amorphous Ga-Zn oxide (Ga:Zn = 5:1), Ga atom (bonded to 4 O; to 5 O without the defect; 2.41 Å from the defect) at an O vacancy (charge +2; the missing O was bonded to 3 Ga; nearest metals Ga at 2.2 Å, Ga at 2.4 Å, Ga at 2.5 Å, Ga at 2.5 Å and Ga at 2.8 Å) by r2SCAN (remark: such values missed their lab check; a learned potential made the glass; includes a lasting rearrangement of the glass) -> quadrupole interaction constant C_Q of the ⁷¹Ga nucleus 12.0 MHz, electric-field-gradient (EFG) asymmetry η 0.86